DFT results

According to r²SCAN ΔSCF on r²SCAN+rVV10 geometries, a surface Al atom (bonded to 3 N, and to O of the adsorbate; 1.8 Å below the adsorbate-free surface's top heavy atom; Al-N 1.88 to 1.89 Å, Al-adsorbate O 1.77 Å) beside intact adsorbed acetylacetone (enol) on AlN(0001) with 75% F coverage relative to the top-layer Al sites (areal coverage of 1.00 per square nanometer) (remark: its lab check passed, but had no case like this; the slab has an unscreened polarization field; a bond of the surface opens) has an Al 2p3/2 final-state shift vs. the substrate line of 0.21 eV.